Computed values

CuBaF3 (space group Pm-3m) was studied in PBEsol, where its K0 equals 78 GPa. Within HSE06+D3(BJ), LuClI2 (space group P21/m) is found to have a K0 of 19 GPa. Within PET-MAD-S 1.6 (machine-learned potential), ZnHfF6 (space group Fm-3m) is found to have a K0 of 87 GPa. AuNi2Zn (space group I-4m2) was studied in MACE-MPA-0 (machine-learned potential), where its K0 equals 150 GPa. Within PBEsol, Sc2AgZn (space group P4/mmm) is found to have a K0 of 87 GPa. Within PBEsol, Rb3AuC4N4 (space group R3c) is found to have a K0 of 13 GPa. Within GAM, LaLuY2O6 (space group Pm) is found to have a K0 of 122 GPa. RbKCsRhH6 (space group P3m1) was studied in PBEsol, where its K0 equals 11 GPa. Within PET-OMAD-S (machine-learned potential), Mo3Ta2NbC6 (space group P-3m1) is found to have a K0 of 316 GPa. Within PBEsol, Ca2Ge2TeSe3 (space group Pm) is found to have a K0 of 53 GPa. MnRh2Sn (space group I4/mmm) was studied in HSE06, where its K0 equals 182 GPa. Ag2Al2SO3 (space group Pc) was studied in PBEsol, where its K0 equals 87 GPa. Within SevenNet-l3i5 (machine-learned potential), InGa3AlP5 (space group R3m) is found to have a K0 of 68 GPa. GaMg2Ge (space group R3m) was studied in PBEsol, where its K0 equals 47 GPa. Within vdW-DF2, Ba2CdSbO6 (space group Fm-3m) is found to have a K0 of 92 GPa. Within LDA, Cd2Sn2AsP3 (space group C2) is found to have a K0 of 66 GPa. TiRu2RhAl2 (space group Cmmm) was studied in PBEsol, where its K0 equals 222 GPa. Within HSE06, CuPd2In3 (space group P-3m1) is found to have a K0 of 113 GPa. Within PBEsol, YCd2SbO6 (space group R3) is found to have a K0 of 155 GPa. K2GeSnBi2 (space group P3m1) was studied in HSE06, where its K0 equals 23 GPa. Ti2Fe3P2 (space group R3m) was studied in PET-OMat-S (machine-learned potential), where its K0 equals 204 GPa. Within HISS, Zr2InGa (space group P4/mmm) is found to have a K0 of 111 GPa. HfNi2Si2 (space group I4/mmm) was studied in PBEsol, where its K0 equals 190 GPa. Cu5SnSb (space group P4/mmm) was studied in PBEsol, where its K0 equals 113 GPa. Within PBEsol, MgCdZn4Se6 (space group Pmm2) is found to have a K0 of 59 GPa. Within PBEsol, Ir2SnGeTe8 (space group P-1) is found to have a K0 of 54 GPa. Hf5ScRu4Ga2 (space group I4/mmm) was studied in PBEsol, where its K0 equals 166 GPa. Within PBEsol, CaPd2Al (space group Pmmn) is found to have a K0 of 60 GPa. Within MACE-MPA-0 (machine-learned potential), PdPt7Si4 (space group I-42m) is found to have a K0 of 185 GPa. Bi2TaNbO8 (space group P2) was studied in MACE-MPA-0 (machine-learned potential), where its K0 equals 94 GPa. Rb2LaBiTe3S (space group Pm) was studied in PBEsol, where its K0 equals 28 GPa. Within PBEsol, Cs2Ag2HfSe3S (space group P1) is found to have a K0 of 25 GPa.